First-principles data

[rev-vdW-DF2] ZrGa2-type TiAl2, biaxially strained by -3% in the (100) plane (remark: without LO-TO splitting): highest optical phonon frequency at Γ = 380 cm^-1
[GGA-PBEsol] LuSb2O4Cl (space group P4/mmm, No. 123) (remark: without LO-TO splitting): highest optical phonon frequency at Γ = 560 cm^-1
[HSE] CsCaScF6 (space group P-6): lowest Γ-point phonon frequency excluding acoustic modes (imaginary reported as negative) = 63.40 cm^-1
[HLE17] Be2Zn2Te3S (space group Cm) (remark: doubtful): harmonic average of the effective mass of holes over crystal directions = 0.403 mₑ